Computed values

crystal, symmetry, case, theory, electronic DOS in a window of about ±0.2 eV centered on the Fermi energy [states/eV per atom]
WPt₂Ni, -, "slab cut parallel to the (100) plane, thickness ≈ 10 Å, indexed as {110} in the underlying tetragonal cell, Pd substituted for the outermost Ni", hybrid DFT (HSE06), 0.473
Y₄HfN₅(110) slab, "I4/m, #87", slab thickness = 21.3 Å, r2SCAN+SOC, 0.204
RhPt₂Bi₄, "C2/m, #12", -, vdW-DF2, 0.513
HfNbPd, -, "slab cut parallel to the (100) plane, thickness: approx. 8 Å, indexing: ordered cell", hybrid DFT (HSE06), 0.579